When Hf(NO3)4 adsorbed on a full inhibitor layer of bis(dimethylamino)dimethylsilane (bound by SiMe2(NMe2)2 + H* → SiC4H12N* + C2H7N; 1.7 per nm²) on a-HfO2 slab with 6.7 surface OH per nm² (1.19 nm² supercell, gas pressure 10 Pa) is calculated with transition-state theory on optB88-vdW//r2SCAN+rVV10 (remark: not checked against measurements; one patch of a glass that a learned potential made; with estimated vibrations), the log10 θ_eq of the intact molecule at 250 °C, neglecting reactions is -7.0.